First-principles data

Task: estimate the HSE06+D3(BJ) result for an atomically thin sheet of monoclinic VSnS4 [No. 13] (number of layers: 2).
Answer: net spin moment 0.17 μB per atom

Q: What does LDA give for orthorhombic Mg3Ga [No. 63] (remark: doubtful: it includes the strain energy of another functional's geometry)?
A: The formation enthalpy is -0.11 eV atom⁻¹.

Q: What does HSE06 give for orthorhombic NbMoCo5Al [No. 38]?
A: The volume is 11.8 Å³/atom.

Task: estimate the r2SCAN result for monoclinic Mg3HfTi2N6 [No. 12].
Answer: formation enthalpy -1.58 eV atom⁻¹

Task: estimate the HSE06 result for Mn on the Cr site (site 2 of 2) in tetragonal SrYCr2O8 [No. 119] (1 of 6 replaced).
Answer: total spin moment per cell 4 μB and maximum local spin moment 1.660 μB

Task: estimate the MS-B86bl result for the tetragonal ordered CdS0.5Se0.5 (110) surface [No. 122] (8.4-Å-thick slab) (remark: doubtful: it includes the strain energy of another functional's geometry).
Answer: E_surf 0.24 J m⁻²

Task: estimate the r2SCAN result for K2Na2ZnCd3Bi2Sb2 [Cm].
Answer: mixing enthalpy with respect to P3m1 KNaCd2BiSb and P3m1 KNaZn2BiSb 6.868 meV/atom

Task: estimate the PBEsol result for the tetragonal U2Rh2In (100) surface [No. 127] (11.3-Å-thick slab).
Answer: net spin moment 0.69 μB per atom

Q: What does DD-r2SCANH give for a neutral V vacancy in NiV2O6 [C2/c] (36-atom cell)?
A: The calculated largest spacing between adjacent energy levels near the Fermi level is 2.129 eV, the calculated HOMO-LUMO gap is 2.129 eV, the total spin moment per cell is 9 μB and the maximum local spin moment is 1.920 μB.

Task: estimate the PBEsol result for Ge on the In site (next to 2 As and 2 P) in tetragonal In5GaP4As2 [No. 115] (1 of 10 replaced).
Answer: substitution energy E_sub 1.01 eV

Q: What does HSE06 give for Ca on the La site in trigonal SrLaCu2Sb2 [No. 164] (1 of 4 replaced)?
A: The DOS within ~0.4 eV of EF is 0.306 states/eV per atom.

Q: What does BEEF-vdW give for orthorhombic La2WN4 [No. 70]?
A: The average electron effective mass is 0.48 m_e.

Q: What does r2SCAN+rVV10 give for a neutral Hf-on-As antisite (site 2 of 2) in monoclinic Ca3Sc2HfAs6 [No. 12] (36-atom supercell, elemental reference states) (remark: doubtful: it includes the strain energy of another functional's geometry)?
A: The formation enthalpy is 2.55 eV.

Task: estimate the HSE06 result for K on the La site in tetragonal LaYIn6 [No. 123] (1 of 4 replaced).
Answer: DOS within ~0.4 eV of EF 0.406 states/eV per atom

Q: What does r2SCAN give for the orthorhombic AuAg (001) surface [No. 74] (12.1-Å-thick slab)?
A: The E_surf is 1.03 J m⁻².

Task: estimate the HSE06+D3 result for Sb4STe5 [Cm].
Answer: calculated direct band gap 0.391 eV

Task: estimate the HSE06 result for a neutral Ti-on-Ge antisite in TiIrGe [Pnma] (24-atom cell).
Answer: DOS within ~0.4 eV of EF 0.442 states/eV per atom

Task: estimate the optPBE-vdW result for a neutral Se monovacancy in orthorhombic Ta3WS6Se2 [No. 44] (24-atom supercell, elemental reference states) (remark: doubtful: it includes the strain energy of another functional's geometry).
Answer: formation enthalpy 2.01 eV

Q: What does r2SCAN give for the (11-20) surface of ZrTiNi2Ge2 [R3m] (6.0 Å film)?
A: The calculated VBM–CBM gap is 0.00 eV.

Q: What does vdW-DF-cx give for a neutral S vacancy (site 1 of 6) in HfTaSnS6 [P3m1] (36-atom cell)?
A: The DOS within ~0.4 eV of EF is 0.360 states/eV per atom.

Q: What does r2SCAN give for Ta2CrMn3 [R-3m] (remark: doubtful)?
A: The a-axis lattice constant is 4.968 Å and the unit-cell edge length c is 11.66 Å.

Task: estimate the PET-MAD-S 1.6 (machine-learned potential) result for a neutral In-on-As antisite (site 1 of 5) in In2Ga5P2As5 [Cm] (42-atom cell, from the pure elements).
Answer: formation enthalpy 2.61 eV

Q: What does PET-OMat-S (machine-learned potential) give for RbAlPH [P63mc]?
A: The bulk modulus B0 is 35 GPa.

Task: estimate the r2SCAN+D3(BJ) result for Ru on the Ga site in rhombohedral LaGaO3 [No. 167] (1 of 8 replaced).
Answer: total spin moment per cell 1 μB and maximum local spin moment 0.666 μB